Computed values

VF₃ (R-3c), Hf_V center, dopant: Hf, 25% by PBEsol -> total magnetization of the cell 7 μB, largest on-site spin moment 2.221 μB
B1 PbTe, P_Te center, substituted fraction x = 1/16 by PBE (remark: doubtful) -> ΔE_sub 1.58 eV
MgZn₃O₄ (P3m1) by r²SCAN+rVV10 -> atomic volume 11.7 Å³ per atom
elpasolite Cs₂LiYCl₆ (Fm-3m), Rb_Cs center, substituted fraction x = 1/8 by MACE-MPA-0+D3(BJ) (machine-learned potential) -> ΔE_sub 0.17 eV
Ga₆N₅P (P3m1), O_N center (site 2 of 5), substituted fraction x = 1/15 by r2SCAN -> ΔE_sub -0.66 eV
Li₄AlTaO₆ (Amm2), (010) face, film thickness 5.2 Å by LDA -> ionization energy 5.48 eV
AgAl (P2/m), (100) face, film thickness 8.6 Å by PBEsol+D3(BJ) (remark: doubtful: it includes the strain energy of another functional's geometry) -> surface energy 1.62 J m-2
ThSiO₄ (I4₁/amd), (100) face, film thickness 10.7 Å by r2SCAN -> conduction band minimum below the vacuum level 2.22 eV
3R-MoS2 (R3m) by PBE+D3(BJ) -> E_f -1.01 eV per atom; vs experiment: MoS2 (hexagonal, P63/mmc): formation enthalpy = -275.7 kJ/mol (298 K)
TiRh (P-6m2), (11-20) face, film thickness 8.6 Å by PBEsol -> average nearest-neighbor distance 2.583 Å, film thickness measured between the outermost atomic centers 7.243 Å, shortest nearest-neighbor distance 2.549 Å
RuNiCu3 (I4mm), (110) surface, 3.6 Å film by PBEsol -> surface energy 2.18 J m-2
Sc₂InGaO₆ (R3), Pb_Ga center, substituted fraction x = 1/4 by PBE -> total magnetization of the cell 1 μB, largest on-site spin moment 0.241 μB